amorphous gallium zinc oxide with an atomic Ga:Zn ratio of 1:5, Zn atom (bonded to 4 O at 1.96 to 2.01 Å), defect-free, quenched sample 6 by r2SCAN meta-GGA (remark: such values missed their lab check; a learned potential made the glass; the sign means little, as η is near 1) => zinc-67 quadrupolar coupling C_Q -11.3 MHz, quadrupolar asymmetry 0.96
amorphous gallium zinc oxide with an atomic Ga:Zn ratio of 1:2, Zn atom (bonded to 4 O; 3.02 Å from the defect) at interstitial H (charge +1; as a hydroxyl; nearest metals Zn at 2.2 Å, Ga at 2.5 Å, Zn at 2.5 Å, Zn at 2.9 Å and Ga at 3.0 Å) by LAK on r2SCAN geometries (remark: such values missed their lab check; a learned potential made the glass) => zinc-67 quadrupolar coupling C_Q -19.3 MHz
amorphous indium zinc oxide with an atomic In:Zn ratio of 1:3, Zn atom (bonded to 4 O; 3.11 Å from the defect) at interstitial H (charge +1; as a hydroxyl; nearest metals Zn at 2.4 Å, Zn at 2.4 Å, Zn at 2.6 Å, In at 2.6 Å and In at 2.9 Å) by HSE06 on r2SCAN geometries (remark: such values missed their lab check; a learned potential made the glass) => zinc-67 quadrupolar coupling C_Q 13.2 MHz
amorphous indium zinc oxide with an atomic In:Zn ratio of 1:2, Zn atom (with a share of the trapped electrons; neighbours O at 1.89, 2.05 and 2.07 Å; nearest metal In at 2.46 Å; 3.06 Å from the defect) at an O vacancy holding one H (charge -1; as H on metal; the missing O was bonded to 3 Zn; nearest metals Zn at 1.7 Å, Zn at 1.7 Å, Zn at 2.8 Å, Zn at 3.1 Å and In at 3.1 Å) by LAK on r2SCAN geometries (remark: such values missed their lab check; a learned potential made the glass; it may ionize in a larger cell; metals trap two of the electrons, and in HSE06 such forms are almost never as stable as charge +1; includes a lasting rearrangement of the glass) => zinc-67 quadrupolar coupling C_Q -25.5 MHz, quadrupolar asymmetry 0.61